compound; case; theory; remark; result
clean RuAl(110) surface; "Cl atom (bonded to Al and 2 Ru of the surface; one of 2 alike) of reacted WCl6 (split into Cl4W (on Al and Ru) and 2 × Cl (on Al and Ru)), adsorbate coverage of 1.00 per nm²"; r²SCAN ΔSCF on r²SCAN+rVV10 geometries; "not checked against measurements; other products may be lower"; "Cl 2p3/2 XPS chemical shift referenced to Cl bonded to W in the free WCl6 molecule after addition of the adsorbate-free surface's work function -2.17 eV; Cl 2p3/2 initial-state shift vs. W-bound Cl in WCl6(g), adsorbate-free surface work function added 0.04 eV; core-hole screening part of the Cl 2p3/2 CLS relative to Cl bonded to W in an isolated WCl6 molecule, with the pre-adsorption surface work function added to the binding energy -2.21 eV"
InGaZnO4 (amorphous, bare surface); Cl atom (bonded to Al, and to Zn of the surface) of intact adsorbed AlCl3, adsorbate coverage of 0.86 per nm²; PBEsol ΔSCF on r²SCAN+rVV10 geometries; "not checked against measurements; one small patch, and a learned potential made the glass"; Cl 2p3/2 binding energy shift relative to Cl bonded to Al in gas-phase AlCl3 -1.89 eV
Ru(0001), with a quarter layer of O in hcp hollows (2×2); "Cl atom (in Cl2Ge; bonded to Ge, and to Ru of the surface) of reacted GeCl4 (split into Cl2Ge (on O and Ru) and 2 × Cl (on Ru)), coverage 0.99 per nm²"; RPBE ΔSCF on r²SCAN+rVV10 geometries; "not checked against measurements; other products may be lower"; Cl 2p3/2 XPS chemical shift referenced to Cl bonded to Ge in the free GeCl4 molecule after addition of the adsorbate-free surface's work function -3.16 eV
hydroxylated monoclinic HfO2(-111) surface (2.3 terminal OH/nm², 2.3 bridging OH/nm²); "Cl atom (in ClOS; bonded to S, and to Hf of the surface) of reacted SOCl2 (split into ClOS (on Hf and O) and Cl (on Hf)), adsorbate coverage of 0.76 per nm²"; r²SCAN ΔSCF on r²SCAN+rVV10 geometries; "not checked against measurements; other products may be lower"; "Cl 2p3/2 binding energy shift relative to Cl bonded to S in gas-phase SOCl2 -2.20 eV; initial-state contribution to the chlorine 2p3/2 chemical shift from chlorine bonded to sulfur in SOCl2 vapour -0.63 eV; core-hole screening part of the Cl 2p3/2 CLS relative to Cl bonded to S in an isolated SOCl2 molecule -1.57 eV"
α-cristobalite SiO2(101) with 4.9 Q³ silanols/nm²; "Cl atom (in Cl4Mo; bonded to Mo; accepting 2 H bonds from O; one of 2 alike) of the adsorbed product of the step O-H* + MoCl5 → O-MoCl4* + HCl, adsorbate coverage of 0.61 per nm²"; r²SCAN ΔSCF on r²SCAN+rVV10 geometries; "not checked against measurements; the product may have lower forms"; "Cl 2p3/2 binding energy shift relative to Cl bonded to H in gas-phase HCl -2.55 eV; initial-state contribution to the chlorine 2p3/2 chemical shift from chlorine bonded to hydrogen in HCl vapour -0.01 eV; core-hole screening part of the Cl 2p3/2 CLS relative to Cl bonded to H in an isolated HCl molecule -2.54 eV"
Si(100)-(2×1), with one H on each dimer atom; "Cl atom (bonded to Al; one of 3 alike) of intact adsorbed AlCl3, coverage 0.85 per nm²"; HSE06 ΔSCF on r²SCAN+rVV10 geometries; not checked against measurements; Cl 2p3/2 binding energy shift relative to Cl bonded to Al in gas-phase AlCl3 -2.54 eV
adsorbate-free Mo (110) facet; "Cl atom (in C10H9ClHf; bonded to Hf, and to 3 Mo of the surface) of reacted HfCp2Cl2 (split into C10H9ClHf (on Mo), H (on Mo) and Cl (on Mo)), adsorbate coverage of 0.89 per nm²"; PBEsol ΔSCF on r²SCAN+rVV10 geometries; "not checked against measurements; other products may be lower"; core-level Cl 2p3/2 binding-energy shift (relative to Cl bonded to Hf in gaseous HfCp2Cl2, after adding the adsorbate-free surface's work function) 0.26 eV
clean Si-Co-Si trilayer-terminated CoSi2(111); Cl atom (bonded to Mo, and to Si of the surface) of intact adsorbed MoO2Cl2, adsorbate coverage of 0.91 per nm²; r²SCAN ΔSCF on r²SCAN+rVV10 geometries; "not checked against measurements; partly dissociated, with a bond stretched by over 18%"; "Cl 2p3/2 XPS chemical shift referenced to Cl bonded to Mo in the free MoO2Cl2 molecule after addition of the adsorbate-free surface's work function -2.86 eV; Cl 2p3/2 initial-state shift vs. Mo-bound Cl in MoO2Cl2(g), adsorbate-free surface work function added -0.32 eV; core-hole screening part of the Cl 2p3/2 CLS relative to Cl bonded to Mo in an isolated MoO2Cl2 molecule, with the pre-adsorption surface work function added to the binding energy -2.54 eV"